Simulation summary

Formula & Space group & Case & Theory & Remark & Result \\
\hline
Cd2SnBr6 & - & sheet & PET-OMAD-S (machine-learned potential) & - & formation energy per atom -0.94 eV per atom \\
W2MoGeSi5 & Cm & uniaxial [010] strain of -3% & DFT-PBE & - & longest Mo bond length in the first coordination shell 2.717 Å; strain averaged over the two transverse directions 0.483 % \\
Cs3LuH3Br3 & R3m & at 1 GPa & DFT-PBEsol & - & hole eff. mass (directional harmonic avg.) 1.666 mₑ \\
BVO4 & I-4 & uniaxial [110] strain of +0.8% & DFT-PBEsol & - & ε(0) 7.3 \\
HfMo2N3 & C2/m & uniaxial [010] strain of +0.8% & DFT (r2SCAN) & - & unit-cell edge length a 12.45 Å; cell length b 2.979 Å; c-axis lattice parameter 7.620 Å; crystal density 10.71 g/cm3; mean NN distance 2.188 Å; shortest Hf–X distance (X in the first shell) 2.185 Å \\
NaLiTaNbO6 & R3 & - & MACE-MPA-0 (machine-learned potential) & - & formation energy per atom -2.71 eV per atom \\
TiV2W3N6 & Imm2 & - & DFT (r2SCAN) & - & volume 9.6 A^3/atom \\
Cd2SSe & Cm & under biaxial strain of -1% in the (100) plane & Stillinger-Weber (force field) & - & E_strain 1.902 meV/atom; mean in-plane stress σ∥ (positive = tensile) -1.175 GPa \\
Ga5P3As2 & R3m & - & PET-OMat-S (machine-learned potential) & without LO-TO splitting & maximum zone-center phonon frequency (no LO-TO splitting) 363 cm^-1 \\
TaSi2C3 & P3m1 & under biaxial strain of -2.4% in the (0001) plane & rSCAN & - & density of electronic states g(E) within roughly 0.4 eV on either side of the Fermi level 0.202 states/eV per atom \\
3C-SiC & F-43m & +1% biaxial strain in the (111) plane, other dimensions held & GFN1-xTB (tight binding) & - & E_strain 3.630 meV/atom; mean in-plane stress σ∥ (positive = tensile) 5.047 GPa \\
MgCoO2 & R-3m & at 8 GPa & DFT-PBEsol & - & relative change in volume ΔV/V0 -3.896 % \\